First-principles data

Calculations on the reaction PH2(tBu) → PH(tBu)* + H* (opening one of the surface's Si-Si bonds; PH2(tBu) = (tert-butyl)phosphine) on Si(110), with one H on each top Si atom (1.25 nm² cell, gas at 10 Pa) with transition-state theory on rev-vdW-DF2//r²SCAN+rVV10 (remark: this method missed its lab check on sticking probabilities; the product can fall back, so it assumes a further step that takes 1 s) yield a log10(r<sub>net</sub> / s⁻¹) per site at 150 °C, competing reactions neglected of -15.3, a log10(r<sub>net</sub> / s⁻¹) per site at 250 °C, competing reactions neglected of -14.5, a log10(r<sub>net</sub> / s⁻¹) per site at 350 °C, competing reactions neglected of -14.3 and a log10(r<sub>net</sub> / s⁻¹) per site at 450 °C, competing reactions neglected of -14.0.
Calculations on the reaction O-H* + MoO2Cl2 → O-MoO2Cl* + HCl at a full inhibitor layer of tris(dimethylamino)(methyl)silane (bound by SiMe(NMe2)3 + H* → SiC5H15N2* + C2H7N; 1.4 per nm²), less one molecule per cell, on a-SiO<sub>2</sub> (4.1 OH/nm²) (1.45 nm² slab cell, gas phase at 10 Pa) with transition-state theory on r²SCAN+rVV10 (remark: not checked against measurements; one patch of a glass that a learned potential made; the slab has a lower form; with estimated vibrations) yield a log10(r<sub>net</sub> / s⁻¹) per site at 250 °C, competing reactions neglected of 0.8, a log10(r<sub>net</sub> / s⁻¹) per site at 400 °C, competing reactions neglected of 0.4 and a log10(r<sub>net</sub> / s⁻¹) per site at 550 °C, competing reactions neglected of 0.1.
Calculations on the reaction [C5HF6O2]* + Ru(EtCp)2 → EtCp* + [C5HF6O2]Ru(EtCp) (Ru(EtCp)2 = bis(ethylcyclopentadienyl)ruthenium) at a full inhibitor layer of hexafluoroacetylacetone (enol) (bound by Hhfac + NH2* → C5HO2F6* + NH3; 1.7 per nm²) on amorphous Si<sub>3</sub>N<sub>4</sub> with surface densities of 4.3 NH<sub>2</sub> and 4.3 NH per nm² (1.16 nm² slab cell, gas phase at 10 Pa) with transition-state theory on r²SCAN+rVV10 (remark: not checked against measurements; from a constrained structure, not a true saddle; its edge-sharing tetrahedra may be unusually reactive; one patch of a glass that a learned potential made; the final products' energy is unknown; the slab has a lower form; with estimated vibrations) yield a log10(r<sub>net</sub> / s⁻¹) per site at 150 °C, competing reactions neglected of -54.9, a log10(r<sub>net</sub> / s⁻¹) per site at 250 °C, competing reactions neglected of -44.7 and a log10(r<sub>net</sub> / s⁻¹) per site at 350 °C, competing reactions neglected of -37.8.
Calculations on the reaction HfCp(NMe2)3 → Hf(C5H5)(NMe2)2* + NMe2* (HfCp(NMe2)3 = (cyclopentadienyl)tris(dimethylamido)hafnium) at a full inhibitor layer of methanesulfonic acid (bound by MeSO3H → CH3SO3* + ½ H2; 6.1 per nm²) on pristine W(110) (1.48 nm² slab cell, gas phase at 10 Pa) with transition-state theory on optB88-vdW//r²SCAN+rVV10 (remark: not checked against measurements; a surface atom is drawn up, over an unknown barrier; from a constrained structure, not a true saddle; its electronic state is in doubt; the final products' energy is unknown; with estimated vibrations) yield a log10(r<sub>net</sub> / s⁻¹) per site at 150 °C, competing reactions neglected of -88.7, a log10(r<sub>net</sub> / s⁻¹) per site at 250 °C, competing reactions neglected of -73.1 and a log10(r<sub>net</sub> / s⁻¹) per site at 350 °C, competing reactions neglected of -62.5.
With transition-state theory on r²SCAN+rVV10, we obtain for the reaction BuPO3H2 → C4H10O3P* + H* (by C-H scission; BuPO3H2 = butylphosphonic acid) on pristine Cu(111) (1.48 nm² slab cell, gas phase at 10 Pa) (remark: this method missed its lab check on sticking probabilities; assumes that the H is carried off; with estimated vibrations) a log10(r<sub>net</sub> / s⁻¹) per site at 150 °C, competing reactions neglected of -3.2, a log10(r<sub>net</sub> / s⁻¹) per site at 250 °C, competing reactions neglected of -2.0, a log10(r<sub>net</sub> / s⁻¹) per site at 350 °C, competing reactions neglected of -1.8 and a log10(r<sub>net</sub> / s⁻¹) per site at 450 °C, competing reactions neglected of -1.7.
With transition-state theory on r²SCAN+rVV10, we obtain for the reaction MoOCl4 → MoOCl3* + Cl* at a full inhibitor layer of (dimethylamino)trimethylsilane (bound by SiMe3(NMe2) → SiC5H14N* + ½ H2; 2.0 per nm²), less one molecule per cell, on pristine Mo(110) (1.54 nm² slab cell, gas phase at 10 Pa) (remark: not checked against measurements; an upper limit; with estimated vibrations) a log10(r<sub>net</sub> / s⁻¹) per site at 250 °C, competing reactions neglected of 4.2, a log10(r<sub>net</sub> / s⁻¹) per site at 400 °C, competing reactions neglected of 4.1 and a log10(r<sub>net</sub> / s⁻¹) per site at 550 °C, competing reactions neglected of 4.1.
With transition-state theory on HSE06-D3(BJ)//r²SCAN+rVV10, we obtain for the reaction O-H* + Hf(MeCp)2Me2 → O-Hf(MeCp)2Me* + CH4 (Hf(MeCp)2Me2 = dimethylbis(methylcyclopentadienyl)hafnium) at a full inhibitor layer of aniline (bound by aniline + OH* → C6H6N* + H2O; 4.2 per nm²) on a-HfO<sub>2</sub> (6.7 OH/nm²) (1.19 nm² slab cell, gas phase at 10 Pa) (remark: not checked against measurements; crowded by its periodic images; from a constrained structure, not a true saddle; one patch of a glass that a learned potential made; the final products' energy is unknown; with estimated vibrations) a log10(r<sub>net</sub> / s⁻¹) per site at 150 °C, competing reactions neglected of -56.3, a log10(r<sub>net</sub> / s⁻¹) per site at 250 °C, competing reactions neglected of -46.2 and a log10(r<sub>net</sub> / s⁻¹) per site at 350 °C, competing reactions neglected of -39.3.
Calculations on the reaction [C6H6N]* + Ru(cymene)(chd) → [C6H6N]Ru(cymene)* + chd (Ru(cymene)(chd) = (1,3-cyclohexadiene)(p-cymene)ruthenium) at a full inhibitor layer of aniline (bound by aniline → C6H6N* + ½ H2; 1.9 per nm²) on pristine Ru(0001) (1.57 nm² slab cell, gas phase at 10 Pa) with transition-state theory on r²SCAN+rVV10 (remark: not checked against measurements; a spectator ligand has slipped on or left its metal; from a constrained structure, not a true saddle; with estimated vibrations) yield a log10(r<sub>net</sub> / s⁻¹) per site at 150 °C, competing reactions neglected of -14.3, a log10(r<sub>net</sub> / s⁻¹) per site at 250 °C, competing reactions neglected of -12.1 and a log10(r<sub>net</sub> / s⁻¹) per site at 350 °C, competing reactions neglected of -10.6.
Calculations on the reaction Si-H* + BuSH → Si-SBu* + H2 (BuSH = butanethiol) on H-terminated Si<sub>0.5</sub>Ge<sub>0.5</sub>(100)-(2×1) (one H per dimer atom) (1.22 nm² slab cell, gas phase at 10 Pa) with transition-state theory on optB88-vdW//r²SCAN+rVV10 (remark: r2SCAN+rVV10 missed its lab check on sticking probabilities; one random arrangement of the alloy) yield a log10(r<sub>net</sub> / s⁻¹) per site at 150 °C, competing reactions neglected of -12.6, a log10(r<sub>net</sub> / s⁻¹) per site at 250 °C, competing reactions neglected of -10.3, a log10(r<sub>net</sub> / s⁻¹) per site at 350 °C, competing reactions neglected of -8.7 and a log10(r<sub>net</sub> / s⁻¹) per site at 450 °C, competing reactions neglected of -7.6.
Calculations on the reaction O-H* + Hf(NMe2)4 → O-Hf(NMe2)3* + HNMe2 (Hf(NMe2)4 = tetrakis(dimethylamido)hafnium) at a full inhibitor layer of (dimethylamino)trimethylsilane (bound by SiMe3(NMe2) + H* → SiC3H9* + C2H7N; 2.7 per nm²), less one molecule per cell, on a-Al<sub>2</sub>O<sub>3</sub> (7.2 OH/nm²) (1.11 nm² slab cell, gas phase at 10 Pa) with transition-state theory on rev-vdW-DF2//r²SCAN+rVV10 (remark: not checked against measurements; one patch of a glass that a learned potential made; the slab has a lower form; with estimated vibrations) yield a log10(r<sub>net</sub> / s⁻¹) per site at 150 °C, competing reactions neglected of -1.9, a log10(r<sub>net</sub> / s⁻¹) per site at 250 °C, competing reactions neglected of -2.8 and a log10(r<sub>net</sub> / s⁻¹) per site at 350 °C, competing reactions neglected of -3.4.
Calculations on the reaction MoCl5 → MoCl5* (between the inhibitors) at a full inhibitor layer of trimethoxy(propyl)silane (bound by Si(nPr)(OMe)3 → SiC6H15O3* + ½ H2; 1.8 per nm²) on pristine Pt(111) (1.67 nm² slab cell, gas phase at 10 Pa) with transition-state theory on rev-vdW-DF2//r²SCAN+rVV10 (remark: not checked against measurements; from a constrained structure, not a true saddle; its electronic state is in doubt; the adsorbed precursor is ionized, so this holds only at about one per cell; the inhibitors move aside, over an unknown barrier; the product can fall back, so it assumes a further step that takes 1 s; the top may be a constrained point on the way into the layer; with estimated vibrations) yield a log10(r<sub>net</sub> / s⁻¹) per site at 250 °C, competing reactions neglected of -2.2, a log10(r<sub>net</sub> / s⁻¹) per site at 400 °C, competing reactions neglected of -4.8 and a log10(r<sub>net</sub> / s⁻¹) per site at 550 °C, competing reactions neglected of -6.4.
With transition-state theory on HSE06-D3(BJ)//r²SCAN+rVV10, we obtain for the reaction O-H* + Ru(EtCp)2 → O-Ru(EtCp)* + EtCpH (Ru(EtCp)2 = bis(ethylcyclopentadienyl)ruthenium) at a full inhibitor layer of (dimethylamino)trimethylsilane (bound by SiMe3(NMe2) + H* → SiC3H9* + C2H7N; 2.7 per nm²) on W native oxide, modeled as a-WO<sub>3</sub> with 4.1 OH/nm² (1.46 nm² slab cell, gas phase at 10 Pa) (remark: not checked against measurements; a higher saddle may lie on the way; an unconfirmed saddle; one patch of a glass that a learned potential made; with estimated vibrations) a log10(r<sub>net</sub> / s⁻¹) per site at 150 °C, competing reactions neglected of -40.3, a log10(r<sub>net</sub> / s⁻¹) per site at 250 °C, competing reactions neglected of -32.8 and a log10(r<sub>net</sub> / s⁻¹) per site at 350 °C, competing reactions neglected of -27.7.